First-principles data

Within RPBE, Re substituting for Mo at the Σ9 (114)[1-10] symmetric tilt grain boundary in bcc Mo (one Re atom per 0.21 nm² of boundary, pulled along its normal at 0 K with the lateral lattice held, 36-site bicrystal 4.5 Å across at its narrowest with boundaries 14 Å apart, strain counted from the clean bicrystal's length, tension positive) is found to have a normal stress (at 0% strain) of 0.8 GPa, a normal stress (at 3% strain) of 10.1 GPa, a normal stress (at 6% strain) of 17.9 GPa, a normal stress (at 9% strain) of 23.8 GPa, a normal stress (at 12% strain) of 27.7 GPa and a normal stress (at 13.5% strain) of 28.8 GPa.
the Σ5 (210)[001] symmetric tilt grain boundary in fcc Cu (pulled along its normal at 0 K with the lateral lattice held, 30-site bicrystal 3.6 Å across at its narrowest with boundaries 12 Å apart, 450 eV cutoff, strain counted from the clean bicrystal's length, tension positive) was studied in r²SCAN, where its normal stress (at 16.5% strain) equals 18.8 GPa and its normal stress (at 17.25% strain) equals 19.2 GPa.
Within RPBE, the Σ = 9 (114) symmetric tilt boundary about [1-10] in bcc tungsten decorated with interstitial oxygen (one O atom per 0.21 nm² of boundary, pulled along its normal at 0 K with the lateral lattice held, 34-site bicrystal 4.5 Å across at its narrowest with boundaries 13 Å apart, strain counted from the clean bicrystal's length, tension positive) is found to have a normal stress (at 14.25% strain) of 24.8 GPa.
the Σ3 (111)[1-10] symmetric tilt grain boundary in fcc Rh (pulled along its normal at 0 K with the lateral lattice held, 12-site bicrystal 2.7 Å across at its narrowest with boundaries 13 Å apart, 450 eV cutoff, strain counted from the clean bicrystal's length, tension positive) was studied in PBEsol, where its normal stress (at 0% strain) equals 0.2 GPa, its normal stress (at 3% strain) equals 15.0 GPa, its normal stress (at 6% strain) equals 25.9 GPa, its normal stress (at 9% strain) equals 33.6 GPa, its normal stress (at 12% strain) equals 38.8 GPa and its normal stress (at 15% strain) equals 42.0 GPa.